1. 3-fold VO beside both dopants in (Al, Mg) co-doped polar HfO2 with Δμ(O) = −2 eV: r²SCAN (Freysoldt) first-electron thermal trap depth below the CBM 0.830 eV, optical trap energy of the first electron 1.96 eV, correlation energy (U) 0.176 eV, binding energy (BE) 2.28 eV